Calculated properties

orthorhombic Au4InSn5 (Immm, no. 71) | r2SCAN | E_form: -0.09 eV/atom
Ta3Ru (Cmcm) | r2SCAN | E_form: -0.28 eV/atom
orthorhombic Hf6TaIn5 (Cmmm, no. 65) | r2SCAN | E_form: -0.20 eV/atom
rhombohedral CsHgGa2Br8 (R-3, no. 148) | r2SCAN+rVV10 | E_form: -1.03 eV/atom
orthorhombic Y6Co2Sn (Immm, no. 71) | r2SCAN | E_form: -0.28 eV/atom
monoclinic Ba6As2PS (P21/c, no. 14) | r2SCAN+rVV10 | E_form: -1.42 eV/atom
CeCu6O8Br (Fm-3m) | r2SCAN | E_form: -1.30 eV/atom
orthorhombic CeCoOs (Imma, no. 74) | r2SCAN | E_form: -0.17 eV/atom
Cu2AuSiS4 (I-42m) | r2SCAN | E_form: -0.41 eV/atom
monoclinic Y4Mg3Rh2 (P2/m, no. 10) | r2SCAN | E_form: -0.46 eV/atom
tetragonal ordered Ta5Te0.5Se1.5 (P4mm, no. 99) | r2SCAN+rVV10 | E_form: -0.40 eV/atom
orthorhombic ScCuSi2 (Cmcm, no. 63) | r2SCAN | E_form: -0.47 eV/atom